| compound | method | result |
|---|---|---|
| H3Si–OH bond insertion by AlH | CCSD(T) at the basis limit | E(separated reactants) − E(complex) 41.40 kJ/mol; ΔE‡ for insertion 8.72 kJ/mol; energy change of the reaction -169.24 kJ/mol |
| ClH2Si–Cl bond activation via SiCl2 insertion | CCSD(T) at the basis limit | E(separated reactants) − E(complex) 12.39 kJ/mol; ΔE‡ for insertion 43.47 kJ/mol; energy change of the reaction -136.18 kJ/mol |
| H3Si–PH2 bond insertion by SiHF | CCSD(T) at the basis limit | E(separated reactants) − E(complex) 50.59 kJ/mol; ΔE‡ for insertion 10.31 kJ/mol; energy change of the reaction -189.49 kJ/mol |
| the insertion of AlH into H3Si-SH | CCSD(T) (Psi4, basis: cc-pV(T+d)Z) | E(separated reactants) − E(complex) 21.05 kJ/mol |
| H3Si–NH2 bond insertion by SiF2 | ωB97M-V (PySCF, def2-TZVPD) | E(separated reactants) − E(complex) 49.16 kJ/mol |
| Cl2HSi–Cl bond activation via SiH2 insertion | CCSD(T) at the basis limit | E(separated reactants) − E(complex) 23.79 kJ/mol; ΔE‡ for insertion -11.94 kJ/mol; energy change of the reaction -211.13 kJ/mol |
| H3Si–NH2 bond insertion by AlH | r2SCAN (PySCF, basis: jun-cc-pV(Q+d)Z) | E(separated reactants) − E(complex) 64.70 kJ/mol |
| H3Si–NH2 bond insertion by GeHF | CCSD(T) at the basis limit | E(separated reactants) − E(complex) 72.75 kJ/mol; ΔE‡ for insertion 39.15 kJ/mol; energy change of the reaction -85.71 kJ/mol |